## La3TiAl2O9 in Cmmm
r2SCAN+rVV10 results
remark: doubtful
maximum local spin moment: 0.703 Bohr magnetons

## Sc3Al2BN6 in Cm
PBEsol results
hole effective mass m<sub>h</sub>* harmonically averaged over directions: 1.266 m_e